zircon-type HfSiO4, F–Y complex (F_O–Y_Hf), in its lowest form at each charge by HSE (remark: the supercell may bias an open shell's anisotropy; not checked against measurements) => change in charged-state formation energy at E_F = VBM, q = +1, hydrostatic ΔV/V = -1.5% 215 meV, change in charged-state formation energy at E_F = VBM, q = +1, hydrostatic ΔV/V = +1.5% -213 meV, formation energy at +2% (001) biaxial strain relative to the unstrained crystal, charge state +1, Fermi level at the valence band maximum -370 meV, strain-induced shift in formation energy for the lowest-energy defect orientation, uniaxial stress along [100], -1% strain, q = +1, E_F = E_VBM 57 meV, strain-induced shift in formation energy for the lowest-energy defect orientation, uniaxial stress along [100], +1% strain, q = +1, E_F = E_VBM -132 meV
F-terminated m-ZrO2(-111) (18.0 F nm⁻²), ligand transfer F* + TiCl4 → Cl* + TiFCl3, which hands Cl to a top Zr atom (originally bonded to 5 F and 3 O; already with 2 Cl in place of as many F), 1.33 nm² cell by ωB97M-V//r2SCAN+rVV10 (remark: not checked against measurements; other bonds change too; the ligand ends on another atom; the starting surface has a lower form; the surface is metastable, as it has a lower form) => reaction energy from the separated reactants to the separated products 0.18 eV